Simulation summary

1. cobalt gallium germanide Co₄Ga₃Ge (P4/mmm): r2SCAN Co–Ge nearest-neighbor distance 2.46 angstrom, Co–Ga nearest-neighbor distance 2.47 angstrom
2. C4H8MgN2O8S (P-1): r²SCAN+rVV10 H–O nearest-neighbor distance 0.97 angstrom, C–O nearest-neighbor distance 1.25 angstrom, N–C nearest-neighbor distance 1.32 angstrom, N–S nearest-neighbor distance 1.62 angstrom, Mg–O nearest-neighbor distance 2.04 angstrom
3. calcium silver fluoride CaAg₂F₈ (I422): r2SCAN Ag–F nearest-neighbor distance 1.93 angstrom, Ca–F nearest-neighbor distance 2.36 angstrom
4. rhodium palladium silicide RhPdSi₂ (Pmc2₁): r2SCAN Rh–Si nearest-neighbor distance 2.38 angstrom, Pd–Si nearest-neighbor distance 2.45 angstrom
5. Rb₃IO₅ (Cmcm): r2SCAN I–O nearest-neighbor distance 1.83 angstrom, Rb–O nearest-neighbor distance 2.76 angstrom
6. Ca2HgAs2 (Cmc21): r²SCAN+rVV10 Hg–As nearest-neighbor distance 2.66 angstrom, Ca–As nearest-neighbor distance 2.92 angstrom
7. Sn₂La₆GeTe₃ (C2/m): r²SCAN+rVV10 La–Ge nearest-neighbor distance 3.10 angstrom, La–Sn nearest-neighbor distance 3.20 angstrom, La–Te nearest-neighbor distance 3.28 angstrom
8. cerium iron bromide CeFeBr₆ (P3̄1m): r²SCAN+U+rVV10 Fe–Br nearest-neighbor distance 2.63 angstrom, Ce–Br nearest-neighbor distance 2.79 angstrom